Calculated properties

| Formula | Case | Method | Si(central)–N(leaving) Wiberg index | Intrinsic atomic orbital (IAO) charge on the Si center [e] | q_IAO(leaving N) [e] |
|---|---|---|---|---|---|
| second transition state in the aqueous cleavage of the Si-N bond of Si(NHSiH3)2F-NHSiH3 (a cluster model of silicon nitride) by water (helped by F⁻) | 3 further explicit waters, etchant at 1 mol/L, associative path; at this point: 2 H transfers | ωB97M-V/SMD//B3LYP-D4 | 0.59 | 1.77 | -1.07 |